Computed values

When (V_O + N) near the interface of In0.5Ga0.5As(110) with overlying Al2O3 (in amorphous Al2O3, 0.3 Å from interface 1, where Al2O3 meets the top (110) surface of In0.5Ga0.5As) is calculated with r2SCAN (remark: one site in one model; one charge is only metastable; the glass itself may hold the carrier; includes a wider rearrangement of the stack; the same calculation in HSE06 missed its lab check), the thermodynamic charge transition level ε(0/-1) referenced to the In0.5Ga0.5As valence band maximum is 0.68 eV.